the gas-phase reaction Si(CH3)3(OC(CF3)(CHC(CF3)(O))) → Si(CH3)3(OH) + CF3CCC(CF3)O by PBE0-D3(BJ) → magnitude of the transition state's imaginary frequency 1489 cm-1, C-H distance in the transition state (breaking bond) 1.566 Å, C-O distance in the transition state (breaking bond) 1.47 Å, O-H distance in the transition state (forming bond) 1.156 Å